Computed values

BEEF-vdW on rev-vdW-DF2 geometries run on clean Ni(111) single-crystal surface, ordered monolayer of the phosphonic acid C11H25O4P (R-PO(OH)2 → RPO3H* + ½ H2, R = 11-hydroxyundecyl), 3.85 molecules per nm², 1 per cell (remark: not checked against measurements; uncertain by about 0.2 μB) finished: change in the ferromagnetic slab's spin moment on coating = 0.2 μB per molecule